Computed values

r2SCAN+D4 predicts that Bi2S3 (space group R-3m) has a frequency of the lowest Γ-point optical mode of 40 1/cm, a highest zone-centre phonon wavenumber with the longitudinal-optical (LO) correction of 268 1/cm and a mean polar phonon frequency of 104 1/cm.